Computed values

When a (110)-oriented surface of fluorite-type Al₂Cu (film thickness 10.1 Å) is calculated with rSCAN (remark: doubtful: it includes the strain energy of another functional's geometry), the surface formation energy is 1.4 J/m2.
We ran DFT (LDA) on Sc₂InN₃ (Immm) and found that its conduction-band effective mass is 0.41 mₑ.